crystal; symmetry; theory; result
ScWO4; Cmmm; r²SCAN+U; "field gradient Vzz (Sc) 2.02 ×10²¹ V/m²; field gradient's asymmetry (Sc) 0.10; quadrupole coupling size (Sc) 10.7 MHz; highest NQR line (Sc) 2.30 MHz; field gradient Vzz (W) 18.4 ×10²¹ V/m²; field gradient's asymmetry (W) 0.01"
Ba2Br2FTe; Ibam; r²SCAN+rVV10; "field gradient Vzz (Br) -3.37 ×10²¹ V/m²; field gradient's asymmetry (Br) 0.03; quadrupole coupling size (Br) 25.2 MHz; highest NQR line (Br) 12.6 MHz; field gradient Vzz (F) 0.76 ×10²¹ V/m²; field gradient's asymmetry (F) 0.62"
LaTaAsO; P4/nmm; r²SCAN; "field gradient Vzz (O) 1.10 ×10²¹ V/m²; field gradient's asymmetry (O) 0.00; quadrupole coupling size (O) 0.679 MHz; highest NQR line (O) 0.204 MHz"
FeTi4(PO4)6; C2; r²SCAN+U; "field gradient Vzz (Fe) 21.6 ×10²¹ V/m²; field gradient's asymmetry (Fe) 0.47"
GaSc; P4/mmm; r²SCAN; "field gradient Vzz (Sc) 0.42 ×10²¹ V/m²; field gradient's asymmetry (Sc) 0.00; quadrupole coupling size (Sc) 2.22 MHz; highest NQR line (Sc) 0.476 MHz; field gradient Vzz (Ga) -7.35 ×10²¹ V/m²; field gradient's asymmetry (Ga) 0.00"
Sc3Se8TiTl3; R-3m; r²SCAN+rVV10; "field gradient Vzz (Ti) -0.80 ×10²¹ V/m²; field gradient's asymmetry (Ti) 0.00; quadrupole coupling size (Ti) 4.77 MHz; highest NQR line (Ti) 1.02 MHz"
FeIrNi2; P4/mmm; r²SCAN; "field gradient Vzz (Fe) 3.39 ×10²¹ V/m²; field gradient's asymmetry (Fe) 0.00; field gradient Vzz (Ni) -2.79 ×10²¹ V/m²; field gradient's asymmetry (Ni) 0.72; quadrupole coupling size (Ni) 10.9 MHz; highest NQR line (Ni) 5.91 MHz"
ClEuHO; P63mc; r²SCAN; "field gradient Vzz (Eu) 15.1 ×10²¹ V/m²; field gradient's asymmetry (Eu) 0.00; quadrupole coupling size (Eu) 330 MHz; highest NQR line (Eu) 99.1 MHz; field gradient Vzz (O) 12.2 ×10²¹ V/m²; field gradient's asymmetry (O) 0.00"
NbPt4Zn3; P4/mmm; r²SCAN; "field gradient Vzz (Nb) -0.54 ×10²¹ V/m²; field gradient's asymmetry (Nb) 0.00; quadrupole coupling size (Nb) 4.17 MHz; highest NQR line (Nb) 0.696 MHz"
Au3In2; P-3m1; r²SCAN; "field gradient Vzz (In) -2.67 ×10²¹ V/m²; field gradient's asymmetry (In) 0.00; quadrupole coupling size (In) 49.9 MHz; highest NQR line (In) 8.32 MHz"
ClGdO4S; P21/c; r²SCAN; "field gradient Vzz (Gd) -10.8 ×10²¹ V/m²; field gradient's asymmetry (Gd) 0.36; quadrupole coupling size (Gd) 331 MHz; highest NQR line (Gd) 169 MHz; field gradient Vzz (S) 1.85 ×10²¹ V/m²; field gradient's asymmetry (S) 0.48"
Ge4Rh5Sr2; Fmmm; r²SCAN; "field gradient Vzz (Sr) 4.83 ×10²¹ V/m²; field gradient's asymmetry (Sr) 0.76; quadrupole coupling size (Sr) 35.6 MHz; highest NQR line (Sr) 5.65 MHz; field gradient Vzz (Ge) -10.4 ×10²¹ V/m²; field gradient's asymmetry (Ge) 0.72"